First-principles data

compound  space group  system  method  remark  result
GaP  -  (Mg_Ga–O_P) defect complex, charge -1, spin 1/2, about Cs symmetry, nucleus: Ga with 4 P at 2.35 to 2.36 Å, 3.87 Å from the atom with the most spin, mean of 2 alike  PBEsol on HSE06 geometries  -  Voronoi spin population of the atom 0.027 electrons
bare Si0.5Ge0.5(100), with buckled dimers (p(2×2))  -  Cl atom (bonded to Si; Cl-Si 2.11 Å; one of 4 alike) of intact adsorbed Si2Cl6, coverage 0.82 per nm²  HSE06 ΔSCF on r2SCAN+rVV10 geometries  its lab check passed, but had no case like this; one random arrangement of the alloy; at best metastable, as a reacted form is lower  Cl 2p3/2 binding energy (referenced to the vacuum level of the adsorbate-free surface, calibrated to one measured line) 203.97 eV
CHCHNH2_ads → CHCHNH_ads + H_ads on aluminum-terminated Ni2Al3(10-11)  -  -  RPBE//rev-vdW-DF2  -  Ea from the adsorbed reactant 0.81 eV
aqueous-phase scission of the scandium–nitrogen bond in Sc(OH)2(H2O)-NHSc(OH)2(H2O) (a molecular model for ScN) by HCl  -  1 M pre-complexed etchant, +3 explicit H2O, new metal-ligand bond forms first  ωB97M-V/C-PCM//B3LYP-D4  this method missed its lab check; includes the metal's uptake of water; the metal may hold too few waters; forms with a further bridge, which can be much lower, were left out  Gibbs free energy of the first transition state (Sc-Cl bond formation) relative to the separated reactants at 25 °C -117.3 kJ/mol; G(product complex) − G(separated reactants) at 25 °C -221.3 kJ/mol
amorphous Ga-Zn oxide (Ga:Zn = 1:5)  -  interstitial H (charge 0; as H on metal; nearest metals Zn at 1.8 Å, Zn at 1.8 Å, Zn at 2.6 Å, Zn at 2.7 Å and Zn at 3.1 Å)  HSE06 hybrid DFT  not checked against measurements; a learned potential made the glass; the structure isn't a minimum in HSE06  energy gained per defect on disproportionation into the two neighbouring charge states, positive if this form is never stable, hydride only at -1 2.25 eV
gaseous GaCl2(NSi2H6)  -  name: dichloro(disilylamido)gallium  G0W0@ωB97X-D3(BJ)//ωB97X-D3(BJ)  -  ionisation energy of occupied level 1, counted from the highest, degenerate levels grouped 10.5 eV
reaction Co(EtCp)2* → Co(cyclo[C(CHCH3)CHCHCHCH])(EtCp)* + H* on Si-terminated CoSi2(111) precovered with 4.7 I per nm²  -  1.49 nm² surface supercell  optB88-vdW//rev-vdW-DF2  the same calculation in rev-vdW-DF2 missed its lab check on clean surfaces' barriers  transition-state level on the energy profile, with the gas-phase reactant as zero -0.65 eV; change in transition-state energy from the clean surface, with both energies relative to the gas -0.08 eV
amorphous 4:2:3 indium-gallium-zinc oxide  -  Zn atom (bonded to 4 O; 2.33 Å from the defect) at an O vacancy with one H 3.4 Å away (charge -1; as H on metal; the missing O was bonded to 1 In, 1 Ga and 2 Zn; the metals nearest to the vacant site are In at 1.4 Å, In at 2.1 Å, In at 2.1 Å, Zn at 3.0 Å and Ga at 3.4 Å)  r2SCAN meta-GGA  such values missed their lab check; a learned potential made the glass; metals trap two of the electrons, and in HSE06 such forms are almost never as stable as charge +1  C_Q(⁶⁷Zn) 31.8 MHz; electric-field-gradient (EFG) asymmetry η 0.48
a-In-Zn-O (cation ratio In:Zn = 1:3)  -  Zn atom (bonded to 5 O; to 4 O without the defect; 3.35 Å from the defect) at interstitial H (charge -1; as H on metal; nearest metals Zn at 1.6 Å, Zn at 1.9 Å, In at 2.2 Å, Zn at 3.0 Å and Zn at 3.1 Å)  LAK on r2SCAN geometries  such values missed their lab check; a learned potential made the glass; usually not the lowest form at this charge; the sign means little, as η is near 1  C_Q(⁶⁷Zn) -10.7 MHz
Zn monomer on bare ZrN(100)  -  -  RPBE  the same calculation in r2SCAN+rVV10 missed its lab check on barriers; the program warned about an electronic state  hopping barrier along the easiest diffusion direction 0.029 eV
bare WC(0001), ending in W  -  ordered monolayer of the carboxylic acid C13H26O2 (R-COOH → RCOO* + ½ H2, R = dodecyl), 3.9 molecules per nm², 2 per cell  rev-vdW-DF2  this kind of calculation missed its lab check; a carboxylate has bent over, and binds through its carbon too  monolayer height, measured from the uncoated surface's highest atom to the molecules' highest atom with H omitted 12.9 angstrom
clean silicon (100) surface with p(2×2) dimer buckling  -  band of the rock of CH3 bonded to Si (mixed with the antisymmetric Si-C stretch of CH3 bonded to Si; the 3rd highest in wavenumber of 3 such; 2 modes per cell) at the reacting site after the step SiMe3Cl → SiMe3* + Cl*, 1.2 nm² supercell  r2SCAN+rVV10  the product may have lower forms  harmonic wavenumber of the lowest mode in the band 677 cm^-1; max. harmonic freq. in the band 699 cm^-1
interstitial H in amorphous In2O3 (in cells of 150 atoms)  -  structure 4, 150 atoms per cell, EF = EC, μ = ½E(H2)  HSE06 (relaxed in HSE06)  a learned potential made the glass; the activation energy is too high, to judge by measurements on In-Ga-Zn oxides  formation energy of the most stable site plus percolation barrier for migration, charge +1 -0.39 eV
F-exchanged hydroxylated monoclinic HfO2(-111) slab with 2.3 terminal and 2.3 bridging OH nm⁻² and 3.1 F nm⁻² in place of OH  -  recoil ejection of HfF2 from the surface, HfF2 kicked as a unit along the outward surface normal, shared ligands included, bound by 5 Hf-O and 1 F-Hf bonds, Hf 1.85 Å below the topmost atom, 1.31 nm² supercell, T = 0 K  r2SCAN meta-GGA  not checked against measurements  neutral HfF2 removal energy at frozen geometry 17.84 eV
GaAs  -  (Si_As–V_As) defect complex, net magnetization 1 μB (q = +1), 0 μB (q = 0)  HISS  one charge is never the lowest (negative U); this method missed its lab check  transition level ε(+/0) measured from the VBM 0.42 eV; transition level ε(+/0) measured down from the CBM 1.30 eV
gas-phase oxidative addition Rh(EtCp)(CO) + CH3CH2I → Rh(C2H5)(EtCp)I(CO)  -  -  PBE0-D3(BJ)//ωB97X-D3(BJ)  the same calculation in ωB97M-V missed its lab check on activation energies; backside and radical paths weren't searched  activation enthalpy ΔH‡ at 298 K for the singlet pathway from isolated reactants -28.4 kJ/mol
amorphous In-Ga-Zn oxide (In:Ga:Zn = 5:1:3)  -  In atom (bonded to 5 O and 1 H; to 6 O without the defect; 1.89 Å from the defect) at an O vacancy with one H 2.5 Å away (charge -1; as H on metal; the missing O was bonded to 2 In, 1 Ga and 1 Zn; the metals nearest to the vacant site are In at 1.8 Å, In at 1.9 Å, In at 2.7 Å, In at 3.3 Å and Ga at 3.6 Å)  r2SCAN meta-GGA  such values missed their lab check, which had only other elements; a learned potential made the glass; it may ionize in a larger cell; metals trap two of the electrons, and in HSE06 such forms are almost never as stable as charge +1  ¹¹⁵In quadrupolar coupling constant C_Q 185 MHz; electric-field-gradient (EFG) asymmetry η 0.65
gas-phase protolysis Co(EtCp)2 + N2H4 → Co(NH2NH)(EtCp) + EtCpH  -  EtCpH: 1-ethylcyclopentadiene  PBE0-D3(BJ)//ωB97X-D3(BJ)  the same calculation in ωB97M-V missed its lab check on transition metals' reaction enthalpies  ΔH_rxn at 298 K 100.5 kJ/mol
Al(CH3)2Cl* dissociation into Al(CH3)2* and Cl* on Al-terminated Al3Ta(110) with 5.7 preadsorbed I atoms per nm²  -  1.4 nm² surface supercell  harmonic transition-state theory on rev-vdW-DF2  this method missed its lab check on clean surfaces' barriers; the layer rearranges into a higher form than its reference, and a lower one may exist; any barrier to entering the layer is left out; may be too fast, as any rise to the separated fragments isn't counted  log10 of the reactive sticking coefficient at 300 °C, neglecting site blocking by the layer -2.5
SiCl2OH_ads → SiClOH_ads + Cl_ads on silicon-terminated Mo5Si3(110)  -  -  harmonic transition-state theory on rev-vdW-DF2  this method missed its lab check on barriers  log10 of the forward rate constant in s⁻¹ at 200 °C 7.7; log10 of the forward rate constant in s⁻¹ at 300 °C 8.7; log10 of the forward rate constant in s⁻¹ at 400 °C 9.4; log10 of the reverse rate constant in s⁻¹ at 300 °C, per site at unit coverages 3.9
H-covered Ge(001)-2×1  -  neutral Te atom on Ge's site, 1.28 nm² cell  r2SCAN+rVV10  includes a rearrangement of the surface  average tellurium–host bond length in the first atomic layer of the surface 2.61 angstrom; mean Te–host bond distance at a third-layer site beneath a dimer row 2.65 angstrom
m-ZrO2  -  (Sc_Zr–V_O) defect complex, charge +2, spin 1/2, on the O site with 3 Zr at a mean 2.09 Å, about C1 symmetry, nucleus: Zr with 6 O at 2.03 to 2.26 Å, 3.61 Å from the atom with the most spin  r2SCAN on HSE06 geometries  the isotropic part lacks core polarization; in a test radical the isotropic part was over 25% off the all-electron value  Zr-91 spin-dipolar hyperfine constant A_dip (A∥ = A_iso + 2A_dip) -0.34 MHz
amorphous 10:1:1 indium-gallium-zinc oxide  -  O atom (bonded to 4 In; 3.34 Å from the defect) at an O vacancy (charge 0; the missing O was bonded to 2 In, 1 Ga and 1 Zn; nearest metals In at 1.4 Å, Ga at 1.7 Å, In at 2.5 Å, Zn at 2.6 Å and In at 3.5 Å)  HSE06 on r2SCAN geometries  such values missed their lab check; a learned potential made the glass  electric quadrupole coupling constant C_Q of the O-17 nucleus -2.86 MHz
V  #229  under [111] uniaxial tensile stress  r2SCAN meta-GGA  -  effective elastic modulus of the slowest sound wave at tensile strain ε = 20% 28.5 GPa
formation of [Fe(C10H12N2O8)]²⁻ and 6 H2O from aqueous [Fe(H2O)6]²⁺ and C10H12N2O8⁴⁻  -  ligand, in any protonation state: ethylenediaminetetraacetate  r2SCAN-D4/SMD//B3LYP-D4 with no outer waters  the same calculation in ωB97M-V/SMD missed its lab check; the method's mean absolute error on like measurements is 10.1 log units  log10 K_assoc at T = 25 °C 44.5
a-In-Ga-O (cation ratio In:Ga = 3:1)  -  O atom (bonded to 3 In and 1 Ga; 3.50 Å from the defect) at an O vacancy (charge 0; the missing O was bonded to 3 In; nearest metals In at 1.6 Å, In at 2.2 Å, In at 2.6 Å, In at 2.8 Å and Ga at 3.0 Å)  LAK on r2SCAN geometries  such values missed their lab check; a learned potential made the glass  electric quadrupole coupling constant C_Q of the O-17 nucleus 1.96 MHz
beta-Ga2O3  -  (Li_Ga–Si_Ga) defect complex, charge +1, spin 1, on the Ga site with 4 O at a mean 1.84 Å and the Ga site with 4 O at a mean 1.84 Å, about C1 symmetry, nucleus: Ga with 4 O at 1.82 to 1.90 Å, 3.52 Å from the atom with the most spin  DD-PBE0 on HSE06 geometries  the isotropic part lacks core polarization  isotropic hyperfine parameter a(⁶⁹Ga) -39.9 MHz; b(⁶⁹Ga) (axial hf term, A∥ = a + 2b) 0.70 MHz
cod/Rh(100)  -  1.16 nm² cell, cod: 1,5-cyclooctadiene  rev-vdW-DF2  not checked against measurements; a forced packing, past saturation  integral adsorption energy per adsorbate at 4.3 nm⁻² (negative if bound) -0.42 eV
MoSe2 (2H polytype, P63/mmc) containing 6.7×10²⁰ Ge atoms per cm³ on 2.08% of its Se lattice sites  -  bulk layered crystal, periodic neutral dopants, undoped r2SCAN+rVV10 lattice, site symmetry 3m  r2SCAN+rVV10  not checked against measurements  avg. NN bond length at the Ge atom 2.465 angstrom; Ge offset from the regular lattice position 0.24 angstrom; mean bond distance between the atom to be replaced and its first neighbours in the perfect host crystal 2.530 angstrom
CH3CH2I* → CH3CHI* + H* on Ir(111) precovered with 2.9 PF3/nm²  -  1.03 nm² surface supercell  r2SCAN+rVV10//rev-vdW-DF2  the same calculation in rev-vdW-DF2 missed its lab check on clean surfaces' barriers; any barrier to entering the layer is left out; further bonds break past the saddle  transition-state level on the energy profile, with the gas-phase reactant as zero -0.48 eV
bare NiSi(010), in the setting Pnma, whose b is the shortest axis  -  C atom (in C4H9S; bonded to 3 H and C) of reacted BuSH (split into C4H9S (on Si) and H (on Si)), coverage 0.89 per nm²  r2SCAN on r2SCAN+rVV10 geometries  the thin slab distorts; the surface is metastable, as it has a lower form; other products may be lower  Bader atomic charge q(C) in the electronic ground state 0.08 e
α-cristobalite SiO2(101) with 4.9 single silanols per nm²  -  reaction O-SiCl3* + N2H4 → O-SiCl2(NHNH2)* + HCl (co-reactant's ligand exchange; following O-H* + SiCl4 → O-SiCl3* + HCl; the grafted Si is bonded to one O of the surface), 1.63 nm² cell  r2SCAN+rVV10  -  top of the slab's occupied states referenced to vacuum before the step -8.24 eV; slab LUMO energy relative to vacuum before the reaction step -1.61 eV; vacuum-referenced highest occupied level of the reacted slab once any volatile product has desorbed -6.78 eV; E_LUMO of the reacted slab vs. vacuum (any gas-phase product removed) -1.37 eV